Computed values

formula & system & functional & remark & E_seg(6→3), negative = favourable [eV] & E_seg, 6th → 4th layer (negative if favorable) [eV] \\
\hline
clean GaP(110) & neutral O atom on P's site, 1.25 nm² cell & r²SCAN+rVV10 & this method missed its lab check; includes a rearrangement of the surface & -0.02 & -0.13 \\